[r2SCAN] MgScZr2N4 in I-4m2: volume = 11.5 Å³ per atom
[r2SCAN] CaAlZr6N8 in R3m: volume = 12.2 Å³ per atom
[r²SCANh] Mg11HgAs8 in C2: volume = 23.7 Å³ per atom
[r²SCAN+U] Mn2RhO6 in P4_2/mnm: volume = 9.6 Å³ per atom
[HSE06+D3] AgGa2AsP4 in I-42m: volume = 20.0 Å³ per atom
[r2SCAN] Mg2HgS3 in Fdd2: volume = 23.7 Å³ per atom
[r2SCAN] TmGaAl in P-6m2: volume = 19.5 Å³ per atom
[r²SCAN+rVV10] LiInSe2 in Pna21: volume = 25.9 Å³ per atom